tetragonal Sr4ON2 (space group I4/mmm) was studied in DFT-r2SCAN, where its net moment equals 0.21 μB/atom.
Within rev-vdW-DF2, CdIBr (space group Pmmn) is found to have a net moment of 0.00 μB/atom.
NaGdCl4 (space group P-1) was studied in DFT-r2SCAN (remark: the magnetic order is undecided), where its net moment equals 1.17 μB/atom.
Within DFT-r2SCAN, hexagonal Ba5Nb3O13 (space group P63/m) is found to have a net moment of 0.00 μB/atom.
Heusler Co2TiSn (space group Fm-3m) was studied in DFT-r2SCAN, where its net moment equals 0.50 μB/atom. When it is measured, the saturation moment per atom is 0.5 μB (L2_1 Heusler).
Within r2SCAN+U+rVV10, Co2TeO6 (space group R-3) is found to have a net moment of 0.00 μB/atom.
Within DFT-HSE06, monoclinic In2GaTe3 (space group C2/m) is found to have a net moment of 0.00 μB/atom.
monoclinic Al3F11 (space group C2/c) was studied in DFT-r2SCAN, where its net moment equals 0.00 μB/atom.
Within DFT-HSE06, Li10Mg(PO4)4 (space group Pm) is found to have a net moment of 0.00 μB/atom.
Within r2SCAN+rVV10, tetragonal ordered CdTe0.5Se0.5 (space group I-42d) is found to have a net moment of 0.00 μB/atom.
Within DFT-r2SCAN, orthorhombic Mn2Fe2Rh5Hg3 (space group Pmm2) (remark: the magnetic order is undecided) is found to have a net moment of 1.52 μB/atom.
Within r2SCAN+rVV10, Sb4TeSe5 (space group P2/m) is found to have a net moment of 0.00 μB/atom.
MgTiGa2B3 (space group R-3m) was studied in DFT-r2SCAN, where its net moment equals 0.00 μB/atom.
Within DFT-r2SCAN, orthorhombic magnesium silicon arsenide (space group Pna21) is found to have a net moment of 0.00 μB/atom.
ZrNbTe8 (space group P4/mcc) was studied in r2SCAN+rVV10, where its net moment equals 0.00 μB/atom.
UTiNi2H6 (space group Amm2) was studied in DFT-r2SCAN (remark: the magnetic order is undecided), where its net moment equals 0.00 μB/atom.